Calculated properties

Al0.0625Ga0.9375P/Al0.5625Ga0.4375P heterojunction, (001) orientation, at the in-plane lattice constant of GaP by HSE06 + SOC -> conduction band discontinuity ΔE_c (positive if higher in the second layer) -0.305 eV, valence band discontinuity ΔE_v (positive if higher in the first layer) 0.291 eV, computed band gap E_g of the first layer 2.225 eV, computed band gap E_g of the second layer 2.211 eV
P63mc MoN(10-11) on P31c Si3N4(10-10) by r2SCAN+rVV10 -> minimum interfacial distance 1.72 Å, interface dipole potential -1.06 eV
NiAl–InAs(100) interface by r2SCAN with HSE06 band edges (remark: this method failed a lab check: a barrier's change between two contacts on one III–V crystal; this method failed a lab check: a barrier's change between two nitrides or other such compounds on Si or Ge) -> n-type barrier height -0.35 eV, p-type barrier height 0.60 eV
largely disordered Ti3La/HfO2 by r2SCAN (remark: a learned potential made the glass) -> workfunction of the detached gate metal 3.160 eV, unrelaxed work of separation 4.012 J/m²
MoSe2/ZrS2 vdW heterojunction by r2SCAN+rVV10 with HSE06 band edges (remark: this method failed a lab check: barrier for holes) -> valence band discontinuity ΔE_v (positive if higher in the bottom layer) -1.317 eV
Au(001) on NaTaO3(120) (orthorhombic perovskite structure) by r2SCAN+rVV10 -> interlayer distance at the interface 2.00 Å
cubic La(111) deposited on hexagonal AlN(10-10) by r2SCAN+rVV10 with HSE06 band edges (remark: this method failed a lab check: a barrier's change between two metals on one substrate) -> n-type barrier height 2.26 eV, p-type barrier height 3.38 eV
orthorhombic MoO3(100)/orthorhombic CdP2(100) by r2SCAN+rVV10 -> separation work 0.65 J/m², minimum interfacial distance 2.34 Å, interface dipole potential 2.59 eV